Calculated properties

| compound | space group | case | method | result |
|---|---|---|---|---|
| MgCdS2 | #26 | - | HSE | computed band gap Eg 3.27 eV |
| In3Ga4Sb3As4 | #160 | -2% biaxial strain in the (10-10) plane | HSE | computed band gap Eg 0.00 eV |
| CaSe2 | Pnnm | - | HSE | computed Eg^dir 2.574 eV |
| 1T-Nb2CS2 | - | - | DFT-LDA | N(E) within ~0.2 eV of EF 0.296 states/eV per atom |